First-principles data

r2SCAN+rVV10 gives the reaction MoO2(acac)2 → C10H13MoO6* + H* (by C-H scission; MoO2(acac)2 = bis(acetylacetonato)dioxomolybdenum) at a full inhibitor layer of aniline (bound by aniline → C6H6N* + ½ H2; 2.7 per nm²), less one molecule per cell, on bare W(110) (1.48 nm² cell) a qB(reacting W, TS) from Bader charge analysis of 0.23 e, a qB(reacting C, TS) from Bader charge analysis of -0.22 e and a qB(reacting H, TS) from Bader charge analysis of -0.09 e.